Computed values

Within DFT (PBEsol), Sc4Zn3Al (R-3m) is found to have a formation energy from the elements of -0.4 eV/atom.
Within DFT-LDA, Mn4Al3Si (P4/mmm) (remark: doubtful: it includes the strain energy of another functional's geometry) is found to have a formation energy from the elements of -0.3 eV/atom.